DFT results

Rb2AsCl5 (I4mm); r²SCAN (remark: doubtful); mean electron effective mass: 0.86 m_e
KRb3Sr4As4 (I4mm); GGA-PBEsol; mean electron effective mass: 0.22 m_e
LaSH (P63/mmc); rev-vdW-DF2+U; mean electron effective mass: 0.43 m_e
CdK2GeO4 (I-4); BLYP+U (remark: doubtful: it relaxed to a cell whose proportions differ from the given one's by over 8%); mean electron effective mass: 0.42 m_e
La4TeSe3S2 (Pm); r2SCAN+D3(BJ); mean electron effective mass: 0.78 m_e
PbMg2SiP4 (I-4); mTASK; mean electron effective mass: 0.39 m_e
Sb2SeS3 (Cm); MS1; mean electron effective mass: 0.29 m_e
Sn3GeS8 (P1); r²SCAN; mean electron effective mass: 0.39 m_e